Calculated properties

The initial uptake of bis(ethylcyclopentadienyl)ruthenium after the inhibitor butanal (100 Pa; a layer with a one-molecule gap in each cell wherever it stays) on bare Ru(0001) versus amorphous Si3N4 with 4.3 NH2 and 4.3 NH per nm² (precursor at 10 Pa) was studied in transition-state theory on r2SCAN+rVV10 (no better than guessing on published processes) (remark: this method missed its lab check on sticking probabilities; first steps on ideal surfaces, not a film's selectivity; one patch of a glass that a learned potential made; the slab has a lower form; this approach missed its lab check on selectivity; uptake on Ru(0001) may be too high; uptake on Si3N4 is rough), where its log10 of the uptake rate on Ru(0001) over that on Si3N4 (150 °C) equals 24.2, its log10 of the uptake rate on Ru(0001) over that on Si3N4 (250 °C) equals 20.6 and its log10 of the uptake rate on Ru(0001) over that on Si3N4 (350 °C) equals 18.1.